{"compound": "TaNbTi2Si4", "space_group": "No. 47", "system": "neutral vacant Ta site (Va_Ta), 32-atom host supercell, chemical potentials taken from the elemental phases", "method": "DFT (PBE)", "E_form [eV]": 1.46}
{"compound": "CaC2-type YC2", "system": "neutral vacant C site (Va_C), supercell size: 24 atoms, chemical potential limit: C-rich", "method": "DFT (LDA)", "remark": "doubtful: it includes the strain energy of another functional's geometry", "E_form [eV]": 0.65}
{"compound": "NbTiHf2N4", "space_group": "No. 47", "system": "neutral Nb antisite on the Ti site (Nb_Ti), 32-atom host supercell, chemical potentials taken from the elemental phases", "method": "DFT (PBEsol)", "E_form [eV]": 1.36}
{"compound": "HgBa", "space_group": "No. 221", "system": "neutral vacant Ba site (Va_Ba), supercell size: 32 atoms, chemical potential limit: Hg-rich", "method": "DFT (PBE)", "E_form [eV]": 0.59}
{"compound": "GeSi8C3", "space_group": "No. 156", "system": "neutral vacant C site (Va_C) (site 1 of 3), 36-atom host supercell, chemical potentials taken from the elemental phases", "method": "DFT (PBE)", "remark": "doubtful: it includes the strain energy of another functional's geometry", "E_form [eV]": -1.65}
{"compound": "delafossite ScCuO2", "space_group": "R-3m", "system": "neutral Cu vacancy, 28-atom cell, from the pure elements", "method": "PET-OMAD-S (machine-learned potential)", "E_form [eV]": 0.84}
{"compound": "HfZr2TiN4", "space_group": "P4/mmm", "system": "neutral Hf vacancy, 32-atom cell, from the pure elements", "method": "PET-OMAD-S (machine-learned potential)", "E_form [eV]": 3.45}
{"compound": "Cu2O", "space_group": "No. 224", "system": "neutral vacant O site (Va_O), supercell size: 24 atoms, chemical potential limit: O-rich", "method": "SevenNet-l3i5 (machine-learned potential)", "E_form [eV]": 2.09}
{"compound": "AlP", "space_group": "No. 44", "system": "neutral P antisite on the Al site (P_Al), (110) biaxial strain ε = -1%, 32-atom cell, Al-rich limit", "method": "PET-OMat-S (machine-learned potential)", "E_form [eV]": 4.06}
{"compound": "Sc4SnO8", "space_group": "C2/m", "system": "neutral O vacancy (next to 2 Sc and 1 Sn), 26-atom cell, from the pure elements", "method": "MACE-MPA-0+D3(BJ) (machine-learned potential)", "E_form [eV]": 4.95}
{"compound": "WB4", "space_group": "No. 71", "system": "neutral vacant W site (Va_W), (001) biaxial strain ε = +1.5%, 40-atom cell, W-rich limit", "method": "DFT (PBEsol)", "E_form [eV]": 4.92}
{"compound": "TiTaCN", "space_group": "R3m", "system": "neutral N vacancy, 28-atom cell, from the pure elements", "method": "DFT (PBEsol)", "E_form [eV]": 2.23}
{"compound": "Sn2SeS3", "space_group": "No. 164", "system": "neutral Se antisite on the Sn site (Se_Sn) (next to 4 S and 2 Se), 36-atom host supercell, chemical potentials taken from the elemental phases", "method": "PBE+D3(BJ)", "E_form [eV]": 1.91}
{"compound": "ScLu3S4", "space_group": "No. 221", "system": "neutral vacant S site (Va_S) (next to 6 Lu), 32-atom host supercell, chemical potentials taken from the elemental phases", "method": "DFT (r2SCAN)", "remark": "doubtful", "E_form [eV]": 4.15}
{"compound": "cotunnite-type CaH2", "space_group": "No. 62", "system": "neutral vacant Ca site (Va_Ca), supercell size: 24 atoms, chemical potential limit: Ca-rich", "method": "SevenNet-0+D3(BJ) (machine-learned potential)", "E_form [eV]": 4.15}
{"compound": "GeSb2Se2Te2", "system": "neutral vacant Te site (Va_Te) (3-fold site) in a sheet, 28-atom host supercell, chemical potentials taken from the elemental phases", "method": "DFT (LDA)", "remark": "doubtful: it includes the strain energy of another functional's geometry", "E_form [eV]": 1.49}
{"compound": "GaAl5PAs5", "space_group": "Pm", "system": "neutral Ga-on-Al antisite (site 1 of 5), 24-atom cell, from the pure elements", "method": "RPBE", "remark": "doubtful: it includes the strain energy of another functional's geometry", "E_form [eV]": 0.33}
{"compound": "Cd2STe", "space_group": "No. 160", "system": "neutral vacant S site (Va_S) (site 1 of 2), 32-atom host supercell, chemical potentials taken from the elemental phases", "method": "PET-MAD-S 1.6 (machine-learned potential)", "E_form [eV]": 3.05}
{"compound": "Al4N3P", "space_group": "Pm", "system": "neutral Al vacancy (site 1 of 4), under +1.5% of biaxial strain in the (001) plane (on the ordered crystal's own axes), 32-atom cell, from the pure elements", "method": "DFT (LDA)", "remark": "doubtful: it includes the strain energy of another functional's geometry", "E_form [eV]": 3.53}
{"compound": "SnGe3Te4", "space_group": "No. 8", "system": "neutral vacant Te site (Va_Te) (site 3 of 4), 32-atom host supercell, chemical potentials taken from the elemental phases", "method": "DFT (PBE)", "remark": "doubtful: it includes the strain energy of another functional's geometry", "E_form [eV]": 1.18}
{"compound": "Zr2Hf3N5", "space_group": "No. 12", "system": "neutral N interstitial (N_i), 30-atom host supercell, chemical potentials taken from the elemental phases", "method": "MACE-MPA-0 (machine-learned potential)", "E_form [eV]": 2.77}
{"compound": "GaScO3", "space_group": "No. 161", "system": "neutral vacant Sc site (Va_Sc), 40-atom host supercell, chemical potentials taken from the elemental phases", "method": "DFT (LDA)", "remark": "doubtful: it includes the strain energy of another functional's geometry", "E_form [eV]": 14.16}
{"compound": "Sn3Si8Ge", "space_group": "No. 157", "system": "neutral vacant Si site (Va_Si) (next to 1 Ge and 3 Sn), 36-atom host supercell, chemical potentials taken from the elemental phases", "method": "LAK", "remark": "doubtful: it includes the strain energy of another functional's geometry", "E_form [eV]": 1.10}
{"compound": "cubic TiSrO3", "system": "neutral vacant Sr site (Va_Sr), 40-atom host supercell, chemical potentials taken from the elemental phases", "method": "SevenNet-l3i5+D3(BJ) (machine-learned potential)", "E_form [eV]": 8.84}
{"compound": "V2MnO6", "space_group": "No. 12", "system": "neutral vacant O site (Va_O) (site 3 of 3), 27-atom host supercell, chemical potentials taken from the elemental phases", "method": "DFT (LDA)", "remark": "doubtful: it includes the strain energy of another functional's geometry", "E_form [eV]": 4.52}
{"compound": "YInSc4N6", "space_group": "Cmmm", "system": "neutral N vacancy (site 2 of 4), 24-atom cell, from the pure elements", "method": "DFT (LDA)", "E_form [eV]": 2.30}
{"compound": "Co4NbTi", "space_group": "No. 216", "system": "neutral Ti antisite on the Co site (Ti_Co), 24-atom host supercell, chemical potentials taken from the elemental phases", "method": "PET-OMat-S (machine-learned potential)", "E_form [eV]": -0.01}
{"compound": "Ga7Pd3", "space_group": "No. 229", "system": "neutral Ga antisite on the Pd site (Ga_Pd), supercell size: 40 atoms, chemical potential limit: Ga-rich", "method": "DFT (PBEsol)", "E_form [eV]": 0.16}
{"compound": "ZrHfO4", "space_group": "No. 115", "system": "neutral Zr interstitial (Zr_i), 24-atom host supercell, chemical potentials taken from the elemental phases", "method": "WC", "remark": "doubtful: it includes the strain energy of another functional's geometry", "E_form [eV]": 3.29}
{"compound": "MoN", "space_group": "No. 156", "system": "neutral vacant Mo site (Va_Mo), supercell size: 36 atoms, chemical potential limit: Mo-rich", "method": "DFT (r2SCAN)", "remark": "doubtful: it includes the strain energy of another functional's geometry", "E_form [eV]": -1.34}
{"compound": "Al3As2Sb", "space_group": "No. 156", "system": "neutral As antisite on the Sb site (As_Sb) (site 2 of 2), 36-atom host supercell, chemical potentials taken from the elemental phases", "method": "DFT (LDA)", "remark": "doubtful: it includes the strain energy of another functional's geometry", "E_form [eV]": -0.52}
{"compound": "B1 HfN", "system": "neutral vacant N site (Va_N), supercell size: 32 atoms, chemical potential limit: N-rich", "method": "DFT (PBEsol)", "remark": "doubtful", "E_form [eV]": 3.58}